Calculated properties

rocksalt MgO, B_Mg–V_O, charge state +2, Cs symmetry
functional: HSE06 at r2SCAN's lattice
mean B–O distance (defect B to 3 O neighbours): 1.401 angstrom

wurtzite BeO, B_Be–F_O, charge state +1, Cs symmetry
functional: RPBE at r2SCAN's lattice
mean B–O distance (defect B to 3 O neighbours): 1.506 angstrom
mean F–Be distance (defect F to 3 Be neighbours): 1.668 angstrom